Calculated properties

Zn5Se4S (R3m, #160), substitutional F on the Se site, site 3a at 0 0 0.15
functional: hybrid DFT (HSE06)
transition level above valence band (+1/-1): 2.04 eV
transition level below conduction band (+1/-1): 0.42 eV

baddeleyite (ZrO2), substitutional H on the O site, site 4e at 0.43 0.17 0.66
functional: hybrid DFT (HSE06)
transition level above valence band (+1/0): 4.89 eV
transition level below conduction band (+1/0): 0.37 eV
transition level above valence band (0/-1): 5.12 eV
transition level below conduction band (0/-1): 0.14 eV